Calculated properties

crystal, symmetry, case, method, remark, result
CoFe, P-6m2, "neutral Co vacancy, 36-atom cell, Co-rich", DFT (PBEsol), doubtful: it relaxed to a cell whose proportions differ from the given one's by over 8%, defect formation energy 1.60 eV
L12 AuCu₃, -, "Cd dopant on a Cu site, site fraction 1/24", GAM, doubtful, density of states N(E) averaged over approximately E_F ± 0.4 eV 0.304 states/eV per atom
Ti11PdIr4, Immm, close pair, hybrid DFT (HSE06), doubtful: it includes the strain energy of another functional's geometry, binding energy E_b of the defect pair (negative for attraction) 0.985 eV
SrS2O6, R3, "sheet, 3 layers", HSE06+D3, -, ionization potential (IP) 9.05 eV
MgGa2S2Se2, P1, -, DFT (r2SCAN), -, hole eff. mass (directional harmonic avg.) 0.849 m_e
NiCo₂Ge₂, Pmma, "In dopant on a Ge site (9-fold site), site fraction 1/12", PET-OMat-S (machine-learned potential), -, substitution energy E_sub 0.90 eV
Hf₅Fe₄Cu, P4/mmm, -, PET-OMat-S (machine-learned potential), without LO-TO splitting, ω_max(Γ) 235 cm⁻¹
Mn₆Fe₃CoNi₂, Cm, -, MEAM (force field), -, volume 11.9 Å³/atom
MgFe₆Ge₄, -, "slab model of the (0001) surface, thickness ≈ 13 Å, indices referred to the ordered cell", DFT (r2SCAN), doubtful, vacuum work function 4.83 eV
Ti4Ta2CoNi, P4/mmm, -, EAM (force field), -, volume 16.1 Å³/atom
AuCoF₆, P1̄, -, rVV10, doubtful, hole eff. mass (directional harmonic avg.) 3.813 m_e
HfNb₂WC₃, R3m, -, HISS, -, density of states N(E) averaged over approximately E_F ± 0.4 eV 0.214 states/eV per atom
TaPt, Pmma, -, HSEsol, -, volume 15.8 Å³/atom
Y₃RhGa₃Sn₂, -, "slab model of the (101̄0) surface, ca. 12 Å thick, in the ordered crystal's own setting, outermost Sn sites occupied by Si", optB86b-vdW, -, density of states N(E) averaged over approximately E_F ± 0.2 eV 0.381 states/eV per atom
Zr₃S₂Se₄, C2/m, "free-standing 2D crystal, thickness of 3 layers", HSE06+D3(BJ), -, ionization potential (IP) 6.30 eV
Mg₂Cu(010) slab, Fddd, 8.9 Å slab, DFT (PBEsol), -, surface formation energy 1.09 J/m2